First-principles data

SrO$_{2}$ [#15], free holes by HSE06 with spin–orbit coupling → Seebeck coefficient α for a doping density of 1e+18/cm³ at 600 K 853 μV K⁻¹, Seebeck coefficient α for a doping density of 1e+19/cm³ at 600 K 655 μV K⁻¹, Seebeck coefficient α for a doping density of 1e+20/cm³ at 600 K 457 μV K⁻¹, Seebeck coefficient α for a doping density of 1e+21/cm³ at 600 K 262 μV K⁻¹
RbLiSO4 [P21/c], holes by r2SCAN with spin–orbit coupling (remark: The holes are so heavy that they may hop rather than move in bands, which the calculation assumes) → Seebeck coefficient α for a doping density of 1e+18/cm³ at 600 K 834 μV K⁻¹, Seebeck coefficient α for a doping density of 1e+19/cm³ at 600 K 636 μV K⁻¹, Seebeck coefficient α for a doping density of 1e+20/cm³ at 600 K 437 μV K⁻¹, Seebeck coefficient α for a doping density of 1e+21/cm³ at 600 K 240 μV K⁻¹
ramsdellite-type TiO$_{2}$, free holes by r2SCAN with spin–orbit coupling → Seebeck coefficient α for a doping density of 1e+18/cm³ at 600 K 727 μV K⁻¹, Seebeck coefficient α for a doping density of 1e+19/cm³ at 600 K 529 μV K⁻¹, Seebeck coefficient α for a doping density of 1e+20/cm³ at 600 K 333 μV K⁻¹, Seebeck coefficient α for a doping density of 1e+21/cm³ at 600 K 157 μV K⁻¹
Ba(BrO$_{3}$)$_{2}$ [#15], free holes by HSE06 with spin–orbit coupling → Seebeck coefficient α for a doping density of 1e+18/cm³ at 600 K 804 μV K⁻¹, Seebeck coefficient α for a doping density of 1e+19/cm³ at 600 K 606 μV K⁻¹, Seebeck coefficient α for a doping density of 1e+20/cm³ at 600 K 407 μV K⁻¹, Seebeck coefficient α for a doping density of 1e+21/cm³ at 600 K 209 μV K⁻¹
Y$_{2}$Hf$_{2}$O$_{5}$Se$_{2}$ [#139], n-type carriers by HSE06 with spin–orbit coupling → Seebeck coefficient α for a doping density of 1e+18/cm³ at 600 K -561 μV K⁻¹, Seebeck coefficient α for a doping density of 1e+19/cm³ at 600 K -365 μV K⁻¹, Seebeck coefficient α for a doping density of 1e+20/cm³ at 600 K -186 μV K⁻¹, Seebeck coefficient α for a doping density of 1e+21/cm³ at 600 K -62 μV K⁻¹
BaYCuTeSe$_{2}$ [#63], free holes by r2SCAN with spin–orbit coupling (remark: The undoped crystal's own electrons and holes change the coefficient by 10 μV/K or more up to 10¹⁸ per cm³ at 900 K, and the second set's often at heavier doping and lower temperature too. Those values hang on the gap, and on giving electrons and holes the same relaxation time. r2SCAN usually makes a gap too narrow. HSE06 gives these bands a gap of 1.32 eV) → Seebeck coefficient α for a doping density of 1e+18/cm³ at 600 K 549 μV K⁻¹, Seebeck coefficient α for a doping density of 1e+19/cm³ at 600 K 353 μV K⁻¹, Seebeck coefficient α for a doping density of 1e+20/cm³ at 600 K 176 μV K⁻¹, Seebeck coefficient α for a doping density of 1e+21/cm³ at 600 K 60 μV K⁻¹
Ba$_{2}$MgAsP [#36], n-type carriers by r2SCAN with spin–orbit coupling → Seebeck coefficient α for a doping density of 1e+18/cm³ at 600 K -510 μV K⁻¹, Seebeck coefficient α for a doping density of 1e+19/cm³ at 600 K -315 μV K⁻¹, Seebeck coefficient α for a doping density of 1e+20/cm³ at 600 K -143 μV K⁻¹, Seebeck coefficient α for a doping density of 1e+21/cm³ at 600 K -68 μV K⁻¹
chalcopyrite AgAlS$_{2}$ [#122], n-type carriers by r2SCAN with spin–orbit coupling → Seebeck coefficient α for a doping density of 1e+18/cm³ at 600 K -404 μV K⁻¹, Seebeck coefficient α for a doping density of 1e+19/cm³ at 600 K -214 μV K⁻¹, Seebeck coefficient α for a doping density of 1e+20/cm³ at 600 K -71 μV K⁻¹
Zn4V2O9 [P21], holes by HSE06 → Seebeck coefficient α for a doping density of 1e+18/cm³ at 600 K 736 μV K⁻¹, Seebeck coefficient α for a doping density of 1e+19/cm³ at 600 K 538 μV K⁻¹, Seebeck coefficient α for a doping density of 1e+20/cm³ at 600 K 340 μV K⁻¹, Seebeck coefficient α for a doping density of 1e+21/cm³ at 600 K 140 μV K⁻¹
Cu$_{2}$MgSnSe$_{4}$ [#111], n-type carriers by r2SCAN with spin–orbit coupling (remark: The undoped crystal's own electrons and holes change the coefficient by 10 μV/K or more up to 10¹⁹ per cm³ at 300 K, up to 10²⁰ at 600 K and up to 10²⁰ at 900 K, and the second set's often at heavier doping and lower temperature too. Those values, of which some even have their sign reversed, hang on the overlap, and on giving electrons and holes the same relaxation time. r2SCAN can close a real gap. HSE06 gives these bands a gap of 0.40 eV) → Seebeck coefficient α for a doping density of 1e+18/cm³ at 600 K -3 μV K⁻¹, Seebeck coefficient α for a doping density of 1e+19/cm³ at 600 K -10 μV K⁻¹, Seebeck coefficient α for a doping density of 1e+20/cm³ at 600 K -59 μV K⁻¹
CsYbBr$_{3}$ [#221], n-type carriers by r2SCAN with spin–orbit coupling (remark: The undoped crystal's own electrons and holes change the coefficient by 10 μV/K or more up to 10¹⁹ per cm³ at 600 K and up to 10¹⁹ at 900 K, and the second set's often at heavier doping and lower temperature too. Those values hang on the gap, and on giving electrons and holes the same relaxation time. r2SCAN usually makes a gap too narrow. HSE06 gives these bands a gap of 2.36 eV) → Seebeck coefficient α for a doping density of 1e+18/cm³ at 600 K -301 μV K⁻¹, Seebeck coefficient α for a doping density of 1e+19/cm³ at 600 K -245 μV K⁻¹, Seebeck coefficient α for a doping density of 1e+20/cm³ at 600 K -128 μV K⁻¹, Seebeck coefficient α for a doping density of 1e+21/cm³ at 600 K -86 μV K⁻¹
ordered BaZr$_{0.75}$Ti$_{0.25}$O$_{3}$ [#107], n-type carriers by HSE06 with spin–orbit coupling → Seebeck coefficient α for a doping density of 1e+18/cm³ at 600 K -663 μV K⁻¹, Seebeck coefficient α for a doping density of 1e+19/cm³ at 600 K -466 μV K⁻¹, Seebeck coefficient α for a doping density of 1e+20/cm³ at 600 K -276 μV K⁻¹, Seebeck coefficient α for a doping density of 1e+21/cm³ at 600 K -115 μV K⁻¹